Calculations on LaAl3(BO3)4 in R32 with r2SCAN+U yield a net magnetization of 0.00 μB per atom.